DFT results

Q: What does LAK on r²SCAN geometries give for an In atom (bonded to 6 O; to 5 O without the defect; 3.58 Å from the defect) at an O vacancy (charge +2; the missing O was bonded to 2 In and 1 Ga; nearest metals Ga at 1.9 Å, In at 2.5 Å, In at 2.8 Å, In at 3.2 Å and In at 3.6 Å) in amorphous In-Ga oxide (In:Ga = 2:1) (remark: such values missed their lab check, which had only other elements; a learned potential made the glass; includes a lasting rearrangement of the glass)?
A: The indium-115 quadrupolar coupling C_Q is -94 MHz.